Calculated properties

1. KMgPO₄ [No. 33]: r2SCAN+rVV10 (remark: without LO-TO splitting) highest phonon wavenumber at q = 0 (without LO–TO splitting) 1138 cm-1
2. SnP2S6 [C2]: r2SCAN+rVV10 (remark: without LO-TO splitting) highest phonon wavenumber at q = 0 (without LO–TO splitting) 605 cm-1
3. Ra2SrHf3O9 [Fmmm]: r²SCAN (remark: without LO-TO splitting) highest phonon wavenumber at q = 0 (without LO–TO splitting) 817 cm-1
4. K₃Sc₂V₃O₁₂ (potassium scandium vanadium oxide) [No. 15]: r²SCAN (remark: without LO-TO splitting) highest phonon wavenumber at q = 0 (without LO–TO splitting) 968 cm-1
5. Rb₂Cd(CO₃)₂ [No. 166]: r²SCAN (remark: without LO-TO splitting) highest phonon wavenumber at q = 0 (without LO–TO splitting) 1400 cm-1
6. NaBP₂O₇ [No. 14]: r2SCAN+rVV10 (remark: without LO-TO splitting) highest phonon wavenumber at q = 0 (without LO–TO splitting) 1333 cm-1
7. Na₄LiMg₂AlF₁₂ [No. 146]: r²SCAN (remark: without LO-TO splitting) highest phonon wavenumber at q = 0 (without LO–TO splitting) 647 cm-1
8. Pb2HfS4 [Cmce]: r2SCAN+rVV10 (remark: without LO-TO splitting) highest phonon wavenumber at q = 0 (without LO–TO splitting) 431 cm-1
9. Rb2ZrF6 [P-3m1]: r2SCAN+rVV10 (remark: without LO-TO splitting) highest phonon wavenumber at q = 0 (without LO–TO splitting) 582 cm-1
10. Cs₅CuI₄ (cesium copper iodide) [No. 83]: r2SCAN+rVV10 (remark: without LO-TO splitting) highest phonon wavenumber at q = 0 (without LO–TO splitting) 77 cm-1
11. cubic KTaO₃: r2SCAN+rVV10 (remark: without LO-TO splitting) highest phonon wavenumber at q = 0 (without LO–TO splitting) 541 cm-1; vs experimental value: highest zone-centre phonon = 838 cm⁻¹ (cubic perovskite, 295 K, infrared reflectance)
12. Sr4SnW2O12 [R-3]: r²SCAN (remark: without LO-TO splitting) highest phonon wavenumber at q = 0 (without LO–TO splitting) 873 cm-1
13. Ra2LaI2Br5 [P21/m]: r2SCAN+rVV10 (remark: without LO-TO splitting) highest phonon wavenumber at q = 0 (without LO–TO splitting) 146 cm-1
14. NaBeSi2P [P3m1]: r²SCAN (remark: without LO-TO splitting) highest phonon wavenumber at q = 0 (without LO–TO splitting) 570 cm-1
15. YMg₃Al₅Si₃N₁₂ [No. 1]: r²SCAN (remark: without LO-TO splitting) highest phonon wavenumber at q = 0 (without LO–TO splitting) 979 cm-1
16. HfNI [Pmmn]: r2SCAN+D4 (remark: without LO-TO splitting) highest phonon wavenumber at q = 0 (without LO–TO splitting) 669 cm-1
17. PaO2(IO3) [Pna21]: r²SCAN (remark: without LO-TO splitting) highest phonon wavenumber at q = 0 (without LO–TO splitting) 857 cm-1
18. NaB₃O₅ [No. 122]: r2SCAN+rVV10 (remark: without LO-TO splitting) highest phonon wavenumber at q = 0 (without LO–TO splitting) 1493 cm-1
19. NbO(AsO₄) [No. 85]: r²SCAN (remark: without LO-TO splitting) highest phonon wavenumber at q = 0 (without LO–TO splitting) 980 cm-1
20. K₃AgBr₄ (potassium silver bromide) [No. 221]: r2SCAN+rVV10 (remark: without LO-TO splitting) highest phonon wavenumber at q = 0 (without LO–TO splitting) 168 cm-1
21. Cs₂SbF₇ [No. 225]: r²SCAN (remark: without LO-TO splitting) highest phonon wavenumber at q = 0 (without LO–TO splitting) 643 cm-1
22. Ta(TeO₃)₂Cl [No. 2]: r2SCAN+rVV10 (remark: without LO-TO splitting) highest phonon wavenumber at q = 0 (without LO–TO splitting) 997 cm-1
23. ThPtGe (thorium platinum germanide) [No. 216]: r²SCAN (remark: without LO-TO splitting) highest phonon wavenumber at q = 0 (without LO–TO splitting) 153 cm-1
24. Na₂PtCl₄ (sodium platinum chloride) [No. 83]: r²SCAN (remark: without LO-TO splitting) highest phonon wavenumber at q = 0 (without LO–TO splitting) 330 cm-1